First-principles data

- NbWTe4 (P-3m1, #164), V_{Te}^× (site 4 of 4), periodic cell with 48 atoms: DFT-LDA (remark: doubtful: the cells may differ in a second way, such as a distortion that only some of them made, so their differences needn't come from the stated change) density of states within about 0.4 eV of the Fermi level 0.372 states/eV per atom
- Ba2CaPt7Al2 (C2/m), Ga substituting for Al, 1 in 6: optB88-vdW density of states within about 0.4 eV of the Fermi level 0.388 states/eV per atom
- MnP-type nickel monosilicide (Pnma, #62), Si_{Ni}^×, periodic cell with 32 atoms: DFT-LDA density of states within about 0.4 eV of the Fermi level 0.342 states/eV per atom
- Y3Al2 (P4/mbm): r²SCAN+SOC density of states within about 0.4 eV of the Fermi level 1.044 states/eV per atom
- Hf2SnS5Te (P3m1, #156), Te_{i}^×, periodic cell with 36 atoms: rVV10 (remark: doubtful) density of states within about 0.4 eV of the Fermi level 0.128 states/eV per atom
- SrPd4In (F-43m): DFT (PBEsol) density of states within about 0.4 eV of the Fermi level 0.441 states/eV per atom
- Y2Pt4CuGe3 (P-4m2, #115): DFT-LDA density of states within about 0.4 eV of the Fermi level 0.546 states/eV per atom
- ScAg8 (I4/mmm): DFT (PBEsol) density of states within about 0.4 eV of the Fermi level 0.486 states/eV per atom
- Ba2InTe4 (P2_1/m, #11): SCAN+rVV10 density of states within about 0.4 eV of the Fermi level 0.074 states/eV per atom
- Mn4ZnGaC2 (P-6m2, #187), Mn_{Ga}^×, periodic cell with 32 atoms: rev-vdW-DF2 density of states within about 0.4 eV of the Fermi level 0.705 states/eV per atom, spin polarisation near the Fermi level -11.60 %
- La2Ni2Ga (Cmmm): DFT (PBEsol) density of states within about 0.4 eV of the Fermi level 0.780 states/eV per atom
- Ni5Ge3 (P6_3/mcm, #193): HSE06 hybrid DFT density of states within about 0.4 eV of the Fermi level 0.257 states/eV per atom
- PtNi3Si2 (P4mm, #99), Al_{Si} (next to 5 Ni and 4 Pt), substituted fraction x = 1/8: DFT (PBEsol) density of states within about 0.4 eV of the Fermi level 0.223 states/eV per atom
- ordered Sn0.5Si2.5Ge2C (P1, #1), Sn_{Ge}^× (site 2 of 4), periodic cell with 24 atoms: GFN1-xTB (tight binding) (remark: doubtful: the cells may differ in a second way, such as a distortion that only some of them made, so their differences needn't come from the stated change) density of states within about 0.4 eV of the Fermi level 0.247 states/eV per atom
- Y8RuCu2 (C2/m, #12): r2SCAN meta-GGA density of states within about 0.4 eV of the Fermi level 0.777 states/eV per atom
- SrMnNiGe2 (I-4m2), neutral Sr interstitial, 25-atom cell: r2SCAN meta-GGA density of states within about 0.4 eV of the Fermi level 0.435 states/eV per atom, spin polarisation near the Fermi level -0.05 %, net spin moment of the cell 16.97 μB, largest spin moment on one atom 3.589 μB